First-principles data

Formula  System  Functional  Remark  Result
N2H4 adsorbed on CO-precovered Ir(111) with 7.8 CO per nm²  1.03 nm² of surface per periodic cell  r²SCAN+rVV10//rev-vdW-DF2  the same calculation in rev-vdW-DF2 missed its lab check on clean surfaces; the layer rearranges into a higher form than its reference, and a lower one may exist  adsorption energy ΔE_ads (exothermic negative) -1.74 eV; adsorption energy penalty vs. the clean surface (positive = weaker binding) 0.25 eV
CH3CH(CH3)OH adsorbed on Mo(110) precovered with 1.1 PhMe per nm²  1.75 nm² of surface per periodic cell  r²SCAN+rVV10//rev-vdW-DF2  the same calculation in rev-vdW-DF2 missed its lab check on clean surfaces  adsorption energy ΔE_ads (exothermic negative) -1.02 eV
atomic I adsorbed on Si-terminated TaSi2(10-12) precovered with 7.9 CH3 per nm²  1.53 nm² cell  optB88-vdW//rev-vdW-DF2  the same calculation in rev-vdW-DF2 missed its lab check on clean surfaces; the surface itself rearranges; an adsorbed state may be short-lived; the layer has a lower arrangement that the search missed  adsorption energy ΔE_ads (exothermic negative) -2.37 eV; adsorption energy penalty vs. the clean surface (positive = weaker binding) 0.38 eV
Ru(acac)3 adsorbed on Ru(0001) precovered with 3.1 C2H5 per nm²  1.59 nm² cell, acac: acetylacetonate  r²SCAN+rVV10//rev-vdW-DF2  the same calculation in rev-vdW-DF2 missed its lab check on clean surfaces  adsorption energy ΔE_ads (exothermic negative) -3.24 eV; adsorption energy penalty vs. the clean surface (positive = weaker binding) 0.56 eV
Rh(acac)(cod) adsorbed on Rh(211) precovered with 11.2 B per nm²  1.78 nm² cell, acac: acetylacetonate, cod: 1,5-cyclooctadiene  r²SCAN+rVV10//rev-vdW-DF2  the same calculation in rev-vdW-DF2 missed its lab check on clean surfaces; the surface itself rearranges; the slab's lower magnetic state isn't used  adsorption energy ΔE_ads (exothermic negative) -3.56 eV
CO adsorbate on the silicon-terminated (111) face of NiSi2 already covered by 15.6 additional silicon atoms per square nanometer  1.15 nm² of surface per periodic cell  r²SCAN+rVV10//rev-vdW-DF2  the same calculation in rev-vdW-DF2 missed its lab check on clean surfaces  adsorption energy ΔE_ads (exothermic negative) -0.12 eV
NH2 adsorbed on α-cristobalite SiO2(101) with 4.9 NH2 per nm²  coverage 0.61 per nm², intact  ωB97M-V//r²SCAN+rVV10  not checked against measurements; the surface is metastable, as it has a lower form  adsorbate binding energy E_b (more negative = stronger binding) -0.42 eV
SiH3CH3 adsorbed on Si-terminated tetragonal WSi2(112) precovered with 6.4 Br per nm²  1.24 nm² cell  RPBE//rev-vdW-DF2  the same calculation in rev-vdW-DF2 missed its lab check on clean surfaces; the surface itself rearranges; the layer has a lower arrangement that the search missed  adsorption energy ΔE_ads (exothermic negative) 0.14 eV; adsorption energy penalty vs. the clean surface (positive = weaker binding) -0.01 eV
SiH3(NMe2) adsorbed on bare zinc-blende ZnS(110)  coverage 0.82 per nm², intact  r²SCAN+rVV10  this method missed its lab check  adsorbate binding energy E_b (more negative = stronger binding) -1.01 eV
HNMe2 adsorbed on bare amorphous HfO2  associative (non-dissociative) adsorption at 0.84 nm⁻²  rev-vdW-DF2//r²SCAN+rVV10  not checked against measurements; one small patch, and a learned potential made the glass  adsorbate binding energy E_b (more negative = stronger binding) -1.84 eV
acetylacetone (enol) adsorbed on GaN(10-10), with one F on each top Ga and one H on each top N  associative (non-dissociative) adsorption at 1.01 nm⁻²  rev-vdW-DF2//r²SCAN+rVV10  not checked against measurements  adsorbate binding energy E_b (more negative = stronger binding) -0.74 eV
Al(Me-amd)(CH3)2 adsorbed on Al-terminated Ni2Al3(10-11)  Me-amd: N,N'-dimethylacetamidinate  rev-vdW-DF2  this method missed its lab check  adsorption energy ΔE_ads (exothermic negative) -2.27 eV; E_f (vs. Al(s), CH4(g), NH3(g), H2(g)) 2.32 eV
SiHCl3 adsorbed on Si-terminated NbSi2(10-12) precovered with 16.3 F per nm²  1.53 nm² of surface per periodic cell  optB88-vdW//rev-vdW-DF2  the same calculation in rev-vdW-DF2 missed its lab check on clean surfaces; the surface itself rearranges; the layer has a lower arrangement that the search missed; may include a further rebuilding of the surface  adsorption energy ΔE_ads (exothermic negative) -0.44 eV
CH4 adsorbed on bare Si(111), with adatoms and rest atoms (2×2)  coverage 0.65 per nm², intact  RPBE-D3//r²SCAN+rVV10  the same calculation in r2SCAN+rVV10 missed its lab check  adsorbate binding energy E_b (more negative = stronger binding) -0.16 eV
RuO4 precursor or reactant on an unpassivated β-Ga2O3(010) surface  associative (non-dissociative) adsorption at 0.73 nm⁻²  RPBE-D3//r²SCAN+rVV10  not checked against measurements; the gap nearly closes, so it's sensitive to the cell and method; the surface is metastable, as it has a lower form  adsorbate binding energy E_b (more negative = stronger binding) -1.17 eV
acetylacetone (enol) adsorbed on TiN(111), with a full layer of F in the places of the next N  coverage 1.08 per nm², intact  r²SCAN+rVV10  not checked against measurements; an idealized termination  adsorbate binding energy E_b (more negative = stronger binding) -0.56 eV
CH4(ads) on TiSi2(111) (C54 phase, Si-terminated, precovered with CH3 at 10.3 × 10¹⁴ cm⁻²)  1.36 nm² of surface per periodic cell  RPBE//rev-vdW-DF2  the same calculation in rev-vdW-DF2 missed its lab check on clean surfaces; the surface itself rearranges; the layer rearranges into a lower form than its reference; the layer has a lower arrangement that the search missed; may include a further rebuilding of the surface  adsorption energy ΔE_ads (exothermic negative) 0.06 eV; adsorption energy penalty vs. the clean surface (positive = weaker binding) 0.00 eV
CH3 adsorbate on the aluminum-terminated (100) face of RuAl already covered by 14.9 additional aluminum atoms per square nanometer  1.07 nm² of surface per periodic cell  RPBE//rev-vdW-DF2  the same calculation in rev-vdW-DF2 missed its lab check on clean surfaces; the layer is metastable  adsorption energy ΔE_ads (exothermic negative) -2.07 eV; adsorption energy penalty vs. the clean surface (positive = weaker binding) -0.04 eV
SiH3(NMe2) adsorbed on amorphous Si3N4 with 4.3 F and 4.3 NH per nm²  coverage 0.86 per nm², intact  ωB97M-V//r²SCAN+rVV10  not checked against measurements; one small patch, and a learned potential made the glass; the surface is metastable, as it has a lower form  adsorbate binding energy E_b (more negative = stronger binding) -0.71 eV
CoCp(CO)2 adsorbed on Si-terminated CoSi2(111) precovered with 5.4 CH3 per nm²  1.49 nm² cell  r²SCAN+rVV10//rev-vdW-DF2  the same calculation in rev-vdW-DF2 missed its lab check on clean surfaces; the surface itself rearranges  adsorption energy ΔE_ads (exothermic negative) -1.25 eV; adsorption energy penalty vs. the clean surface (positive = weaker binding) 0.38 eV
RuCp2 adsorbed on bare 4H-SiC(11-20)  associative (non-dissociative) adsorption at 0.93 nm⁻²  rev-vdW-DF2//r²SCAN+rVV10  the same calculation in r2SCAN+rVV10 missed its lab check; partly dissociated, with a bond stretched by over 18%  adsorbate binding energy E_b (more negative = stronger binding) -3.07 eV
SiMe2(NMe2)2 adsorbed on amorphous Al2O3 with 7.2 F per nm²  associative (non-dissociative) adsorption at 0.90 nm⁻²  rev-vdW-DF2//r²SCAN+rVV10  not checked against measurements; one small patch, and a learned potential made the glass; the surface is metastable, as it has a lower form  adsorbate binding energy E_b (more negative = stronger binding) -1.80 eV
Si(OEt)4 adsorbed on hydroxylated rutile SnO2(110), with 4.7 terminal OH and 4.7 bridging OH per nm²  associative (non-dissociative) adsorption at 0.78 nm⁻²  ωB97M-V//r²SCAN+rVV10  not checked against measurements; depends on the slab's thickness  adsorbate binding energy E_b (more negative = stronger binding) -0.96 eV
SiBr2–MoSi2(110) adsorption system (tetragonal substrate, molybdenum/silicon surface termination)  -  RPBE//rev-vdW-DF2  the same calculation in rev-vdW-DF2 missed its lab check; some starts fell apart, so it may be short-lived  adsorption energy ΔE_ads (exothermic negative) -1.96 eV; formation energy w.r.t. HBr(g) + SiH4(g) + H2(g) -2.10 eV